DFT results

[r²SCAN] intermetallic Sr₂Ag₆AlGa₃ (P6̄m2, No. 187): maximum zone-centre phonon frequency ω_max of the modelled cell = 266.3 cm^-1, enthalpy of mixing ΔH_mix from the P6/mmm end members SrAg₃Ga₂ and SrAg₃Al₂ = 1.831 meV per atom
[GGA-PBEsol] CrSnO4 (P213): CBM effective mass = 4.68 m_0
[HISS+SOC] D022 Al₃Ta, +1% (001) biaxial strain: calculated bandgap = 0.0 eV [measured: unstrained Al3Ta (I4/mmm): band gap = 0 eV (metallic, no gap)]
[GGA-PBEsol] Li2Ba2PAs (P-6m2): bulk modulus B = 41 GPa